First-principles data

non-crystalline Si3N4 with 4.3 surface NH2 and 4.3 surface NH per square nanometer, reaction N-H* + Ru(PhEt)(Et-chd) → N-Ru(Et-chd)(PhEt·H)* (Ru(PhEt)(Et-chd) = (1-ethyl-1,4-cyclohexadiene)(ethylbenzene)ruthenium) at a full inhibitor layer of butanal (bound by butanal → C4H8O*; 0.9 per nm²), A = 1.16 nm², P = 10 Pa; transition-state theory on r2SCAN+rVV10 (remark: not checked against measurements; an unconfirmed saddle; its edge-sharing tetrahedra may be unusually reactive; one patch of a glass that a learned potential made; the slab has a lower form; with estimated vibrations); log10(A / s⁻¹) for the reaction from the adsorbed state at 250 °C: 12.6; log10 of the surface reaction rate constant relative to the adsorbed state, k in s⁻¹, T = 250 °C: -6.7
amorphous In-Ga mixed oxide with a molar In-to-Ga ratio of 3:1, O atom (bonded to 3 In; 2.67 Å from the defect) at interstitial H (charge +1; as a hydroxyl; nearest metals In at 2.5 Å, In at 2.7 Å, In at 2.7 Å, In at 2.9 Å and In at 3.2 Å); HSE06 on r2SCAN geometries (remark: such values missed their lab check; a learned potential made the glass); ¹⁷O quadrupole coupling constant (C_Q): 4.39 MHz
amorphous SiO2 with 4.1 OH/nm², band of the antisymmetric N-C stretch of CH3 bonded to N (mixed with the rock of CH3 bonded to N; one mode per cell) at the reacting site after the step O-H* + O-Hf(C5H5)(NMe2)2* → (O)2Hf(C5H5)(NMe2)* + HNMe2 (earlier: HfCp(NMe2)3 binds at O-H and loses NMe2 as HNMe2), 1.5 nm² surface cell; r2SCAN+rVV10 (remark: one small patch, and a learned potential made the glass; the product may have lower forms); average length of the stretching bonds: 1.465 Å; longitudinal interatomic force constant (Cartesian IFC) of the bond: 18.6 eV/Å²; relative weight of the specified vibration in the band: 41 %
gas-phase reaction MoHF5 → MoF5 + H; a collision-limit estimate on ωB97M-V//PBE0-D3(BJ) (remark: not checked against measurements); log10(k∞,max/s⁻¹) at 200 °C: 4.8; log10(k∞,max/s⁻¹) at 300 °C: 7.0; log10(k∞,max/s⁻¹) at 400 °C: 8.5
Si–Sn bond cleavage in SiH2(OH)-SnH3 (a cluster model of SiGeSn) by HF in aqueous solution, associative pathway, 3 additional explicit waters, etchant concentration 1 mol/L; r2SCAN-D4/SMD//B3LYP-D4 (remark: this method missed its lab check); Gibbs free energy of the product complex relative to the separated reactants at 25 °C: -74.1 kJ mol⁻¹
aqueous conversion of [Ni(C6H4O2)(OH)(H2O)3]⁻ (octahedral, triplet, ligand bound by 2 phenolic O) to [Ni(C6H4O2)(OH)(H2O)]⁻ (tetrahedral, triplet, ligand bound by 2 phenolic O), balanced by liquid water; ligand, in any protonation state: catecholate; ωB97M-V/SMD//B3LYP-D4 with no outer waters (remark: not checked against measurements); Gibbs energy change under standard-state conditions at 25 °C: 8.5 kJ mol⁻¹
gaseous RuCl4, 10 Pa in a N2 background of 100 Pa; r2SCAN-D4//PBE0-D3(BJ) (remark: not checked against measurements; a ground state's spin is unsure); log10 f_monomer at equilibrium, formula-unit basis, 100 °C: -1.4; log10 f_monomer at equilibrium, formula-unit basis, 200 °C: -0.1; log10 f_monomer at equilibrium, formula-unit basis, 300 °C: 0.0; log10 f_monomer at equilibrium, formula-unit basis, 400 °C: 0.0
the gas-phase reaction Al(OtBu)3 + H2S → Al(OtBu)2(SH) + tBuOH; ωB97M-V//PBE0-D3(BJ) (remark: not checked against measurements; the saddle lies below the separated products; the reactants first form a complex; the barrier from the reactants' complex may be much higher); one-step activation enthalpy at 298 K relative to the separated reactants: -23.4 kJ mol⁻¹; Δ‡G (one step, 298 K, 1 bar, from separated reactants): 23 kJ mol⁻¹; Δ‡G (one step, 500 K, 1 bar, from separated reactants): 54 kJ mol⁻¹; Δ‡G (one step, 700 K, 1 bar, from separated reactants): 85 kJ mol⁻¹
La2O3(0001) (hexagonal phase, clean surface), surface O atom (bonded to H and 3 La; 0.4 Å above the adsorbate-free surface's top heavy atom) beside reacted acetic acid (split into C2H3O2 (on La) and H (on O)), coverage 0.83 × 10¹⁴ cm⁻²; HSE06 ΔSCF on r2SCAN+rVV10 geometries (remark: its lab check passed, but had no case like this; other products may be lower; a little less sure, as it converged slowly); O 1s binding energy (referenced to the vacuum level of the adsorbate-free surface, calibrated to one measured line): 535.99 eV
freestanding (112)-oriented tetragonal Hf0.5Zr0.5O2 (P42/nmc) thin film with a thickness of 7 cation layers, orientation given in the axes of a 3.6 × 3.6 × 5.2 Å cell, Hf planes alternating with Zr planes, both faces clean; r2SCAN+rVV10 (remark: not checked against measurements; the film left that phase as it relaxed, and what it became depends on the search); cation layer 1–2 spacing (surface layer = 1, avg. of both sides): 1.466 Å; cation layer 2–3 spacing (surface layer = 1, avg. of both sides): 2.095 Å; cation layer 3–4 spacing (surface layer = 1, avg. of both sides): 1.761 Å
monoclinic Al7GaN8 [No. 8], Ni interstitial (Ni_i), alloy with ordered site occupancies; HSE06 hybrid DFT (remark: a lower state may be missing; a charge may not be stable; a further charge may be stable; this method missed its lab check); lowest thermodynamically stable charge state: -2 e
the reaction CH3NCH2* → CH3NCH* + H* on Al/Ir-terminated IrAl(110); RPBE//rev-vdW-DF2 (remark: not checked against measurements); energy change of the surface reaction, each species adsorbed on its own: -0.50 eV